compound  space group  system  theory  remark  electron effective mass [m0]
Mg2CdHgTe2Se2  P1, #1  -  WC  -  0.11
CsRb3Se12  P1, #1  -  DFT-PBEsol  doubtful: it relaxed to a cell whose proportions differ from the given one's by over 8%  0.73
MgAl2Se4  R-3m  sheet, 1 layer  rVV10  -  0.17
Mg4NbSbAs6  Cm  -  LAK  -  0.53
Hf2ZrS2Se4  C2/m, #12  2D form, 1 layer  r2SCAN+D3(BJ)  doubtful  0.39
Sc3InGa4O12  C2/m, #12  -  r2SCAN+D3(BJ)  -  0.35
KPtO6I  P312, #149  -  r2SCAN+D3(BJ)-ATM  doubtful  2.62
LaH2I  P-3m1, #164  -  r2SCAN+D3(BJ)+SOC  -  1.01